Simulation summary

Al₄Cu₂Rh in Cmmm, orthorhombic by DFT (LDA) -> bulk elastic modulus 147 GPa
ZrMoN2 in P-6m2 by DFT (PBEsol) -> bulk elastic modulus 304 GPa
Mg5SSe4 in Immm by DFT (r2SCAN) -> bulk elastic modulus 69 GPa
WCu2In in P4/mmm by DFT (PBEsol) -> bulk elastic modulus 161 GPa
CuNiTa in P-6m2, hexagonal by EAM (force field) -> bulk elastic modulus 146 GPa
AuPtAl₂Ba in I4mm, tetragonal by DFT (PBEsol) -> bulk elastic modulus 72 GPa
Pt2CoAl3 in P4/mmm by DFT (PBEsol) -> bulk elastic modulus 201 GPa
Ga4BiSb3 in P-43m by DFT (r2SCAN) -> bulk elastic modulus 51 GPa